First-principles data

LTT La2NiO4 (100)
functional: r²SCAN+U
E_ads(H) on an anion: -0.05 eV

Y2HgMn4Te4O24 (001) [#2], on: anion
functional: r²SCAN+U
E_ads(H) on an anion: -1.30 eV

MgNi2O4 [Pmma], (210) surface, on: anion
functional: r²SCAN+U
E_ads(H) on an anion: -2.03 eV

Mn3Si2O(PO4)6 (0001) [#163], on: anion
functional: r²SCAN+U
E_ads(H) on an anion: -3.21 eV

beta′-MoO3 (001) [#14], on: anion
functional: r2SCAN
E_ads(H) on an anion: -0.70 eV

VMoO2 (010) [#7]
functional: r²SCAN+U
E_ads(H) on an anion: 0.02 eV

CmZrO4 (110) [#227], on: anion
functional: r2SCAN
E_ads(H) on an anion: -1.22 eV

RbCuMo2O8 (01-12) [#147], on: anion
functional: r2SCAN
E_ads(H) on an anion: -1.84 eV

Co6O12H5 (001) [#2]
functional: r²SCAN+U
E_ads(H) on an anion: -1.61 eV

CaBi2O6 (0001) [#162], on: anion
functional: r2SCAN
E_ads(H) on an anion: -1.08 eV

PbMo3O6(PO4)2 (100) [#11]
functional: r²SCAN+U
E_ads(H) on an anion: -0.63 eV

inverse spinel MgFe2O4 (001) [#91], on: anion
functional: r2SCAN
E_ads(H) on an anion: -1.74 eV

Ba5IrO8 (001) [#2], on: anion
functional: r2SCAN
E_ads(H) on an anion: -1.66 eV

Sr2FeScO5 (001) [#14], on: anion
functional: r²SCAN+U
E_ads(H) on an anion: -0.72 eV

Ca7CuW8O32 [P-4], (001) surface, on: anion
functional: r²SCAN+U+rVV10
E_ads(H) on an anion: -0.52 eV

NaCa3CeV3O13 (101) [#1]
functional: r²SCAN+U
E_ads(H) on an anion: -1.66 eV